LDA gives SnGe₂SeTe₂ (P3m1, no. 156) a B_0 of 46 GPa.
PBEsol gives the (0001) surface of ilmenite-type ZnSnO3 (R-3) (9.4 Å film) an E_vac − E_VBM of 7.0 eV.
GFN1-xTB (tight binding) predicts that a neutral C vacancy (site 5 of 5) in Ge₅Si₂C₅ (Pm, no. 6) (24-atom cell) has a density of states N(E) averaged over approximately E_F ± 0.4 eV of 0.174 states/eV per atom.
LAK gives the (110) surface of Mg2SO (P4/mmm) (19.4 Å film) (remark: doubtful: it includes the strain energy of another functional's geometry) a surface formation energy of -0.2 J m⁻².